{"compound": "TiN(001)/HfO₂(010)/TiN(001) heterostructure with HfO₂ in the monoclinic phase", "system": "Ti atom (bonded to 5 N at 2.02 to 2.20 Å and 1 F at 2.17 Å; bonded to the added F; in the electrode's outer plane) at F on O's site (2.1 Å into the monoclinic HfO2(010) from the electrode's outer plane) in a stack", "method": "r2SCAN ΔSCF", "remark": "atoms' shifts narrowly missed their lab check; one small model of the interface; the stack has a lower, rebuilt form; includes a wider rearrangement of the stack; atoms move off their sites", "core-level Ti 2p binding-energy shift (relative to the same atom without the defect) [eV]": -0.11}